Crystal & Symmetry & Functional & Remark & Energy of mixing from Sr3BPO3 and Ba3BPO3 in the P63/mmc structure [meV/atom] \\
\hline
BaSr2BPO3 & P63mc & HSE06 & doubtful: it includes the strain energy of another functional's geometry & -4.483 \\